amorphous Ru45Mo30N25, melt-quenched / PBEsol (remark: a learned potential made the glass) / smallest distance between two nitrogen atoms 2.47 angstrom / minimum N–Mo pair distance r<sub>min</sub> 1.92 angstrom / minimum N–Ru pair distance r<sub>min</sub> 1.91 angstrom / smallest distance between two molybdenum atoms 2.58 angstrom / minimum Mo–Ru pair distance r<sub>min</sub> 2.38 angstrom / smallest distance between two ruthenium atoms 2.37 angstrom
amorphous Ru45Si30N25, melt-quenched / PBEsol (remark: its elements have begun to separate, so it may depend on the cell's size; not fully relaxed; a learned potential made the glass) / smallest distance between two nitrogen atoms 2.38 angstrom / minimum N–Si pair distance r<sub>min</sub> 1.68 angstrom / minimum N–Ru pair distance r<sub>min</sub> 1.84 angstrom / smallest distance between two silicon atoms 2.44 angstrom / minimum Si–Ru pair distance r<sub>min</sub> 2.25 angstrom / smallest distance between two ruthenium atoms 2.46 angstrom